Computed values

When WMo<sub>2</sub>Cr [F-43m, cubic] (-1.5% isotropic strain within the (001) plane) is calculated with DFT-r2SCAN, the D<sub>calc</sub> is 12.34 g cm⁻³, the average nearest-neighbour interatomic distance is 2.654 angstrom, the shortest Mo–neighbor distance in the first coordination shell is 2.654 angstrom, the first-shell Mo bond distance (max.) is 2.654 angstrom and the out-of-plane strain normal to (001) is 0.945 %.

When GeAl<sub>2</sub>ZrO<sub>6</sub> [P-3m1, trigonal] is calculated with DFT-r2SCAN, the D<sub>calc</sub> is 4.589 g cm⁻³, the average nearest-neighbour interatomic distance is 1.909 angstrom, the lattice parameter a is 3.383 angstrom, the c-axis lattice parameter is 11.46 angstrom and the ⟨d⟩ from the Ge site to its 6 NNs is 2.328 angstrom.

When Cd<sub>2</sub>Zn<sub>2</sub>SeTe<sub>3</sub> [R3m, rhombohedral] is calculated with DFT-r2SCAN, the D<sub>calc</sub> is 5.598 g cm⁻³, the average nearest-neighbour interatomic distance is 2.670 angstrom, the lattice parameter a is 4.393 angstrom, the c-axis lattice parameter is 43.52 angstrom and the ⟨d⟩ from the Zn site to its 4 NNs is 2.644 angstrom.

When SrGaAlS<sub>4</sub> [P4/nbm, tetragonal] is calculated with DFT-r2SCAN, the D<sub>calc</sub> is 3.140 g cm⁻³, the average nearest-neighbour interatomic distance is 2.402 angstrom, the lattice parameter a is 7.452 angstrom, the c-axis lattice parameter is 5.953 angstrom and the average distance between S and its 2 nearest neighbours is 2.277 angstrom.

When Li<sub>2</sub>CdGeBr<sub>6</sub> [R3, rhombohedral] is calculated with DFT-r2SCAN, the D<sub>calc</sub> is 4.296 g cm⁻³, the average nearest-neighbour interatomic distance is 2.712 angstrom, the lattice parameter a is 6.904 angstrom, the c-axis lattice parameter is 19.06 angstrom and the ⟨d⟩ from the Ge site to its 6 NNs is 2.816 angstrom.

When LaYO<sub>3</sub> [Imma, orthorhombic] is calculated with DFT-HSE06, the D<sub>calc</sub> is 5.963 g cm⁻³, the average nearest-neighbour interatomic distance is 2.256 angstrom, the lattice parameter a is 5.996 angstrom, the b-axis length is 8.675 angstrom, the c-axis lattice parameter is 5.906 angstrom and the ⟨d⟩ from the Y site to its 6 NNs is 2.254 angstrom.

We ran DFT-r2SCAN on AgRhPbS<sub>4</sub> [Imma, orthorhombic] and found that its D<sub>calc</sub> is 6.096 g cm⁻³, its average nearest-neighbour interatomic distance is 2.453 angstrom, its lattice parameter a is 7.329 angstrom, its b-axis length is 7.617 angstrom, its c-axis lattice parameter is 10.66 angstrom and its ⟨d⟩ from the Pb site to its 6 NNs is 2.673 angstrom.

When TiNb<sub>2</sub>Ru<sub>5</sub>Al<sub>2</sub> [P4/mmm, tetragonal] is calculated with DFT-r2SCAN, the D<sub>calc</sub> is 9.040 g cm⁻³, the average nearest-neighbour interatomic distance is 2.629 angstrom, the lattice parameter a is 3.090 angstrom, the c-axis lattice parameter is 15.26 angstrom and the ⟨d⟩ from the Nb site to its 14 NNs is 2.867 angstrom.

We ran DFT-r2SCAN on ScCoH<sub>6</sub> [R-3m, rhombohedral] and found that its D<sub>calc</sub> is 3.548 g cm⁻³, its average nearest-neighbour interatomic distance is 1.588 angstrom, its lattice parameter a is 4.077 angstrom, its c-axis lattice parameter is 10.72 angstrom and its ⟨d⟩ from the Sc site to its 12 NNs is 2.245 angstrom.

We ran DFT-r2SCAN on CdAl<sub>2</sub>Se<sub>4</sub> [P-42m, tetragonal] and found that its D<sub>calc</sub> is 4.410 g cm⁻³, its average nearest-neighbour interatomic distance is 2.447 angstrom, its lattice parameter a is 5.492 angstrom, its c-axis lattice parameter is 6.020 angstrom and its ⟨d⟩ from the Cd site to its 4 NNs is 2.637 angstrom. Measurements on CdAl2Se4 (tetragonal, chalcopyrite type, I-4) find a density of 4.54 g/cm³ (calculated from X-ray cell).

We ran DFT-r2SCAN on Ba3ZnO [Pm-3m] and found that its D<sub>calc</sub> is 5.038 g cm⁻³, its average nearest-neighbour interatomic distance is 2.955 angstrom, its lattice parameter a is 5.458 angstrom and its ⟨d⟩ from the Ba site to its 2 NNs is 2.729 angstrom.

We ran DFT-r2SCAN on RbLaSnBr<sub>6</sub> [P312, trigonal] and found that its D<sub>calc</sub> is 3.627 g cm⁻³, its average nearest-neighbour interatomic distance is 3.015 angstrom, its lattice parameter a is 7.741 angstrom, its c-axis lattice parameter is 7.256 angstrom and its ⟨d⟩ from the La site to its 6 NNs is 2.955 angstrom.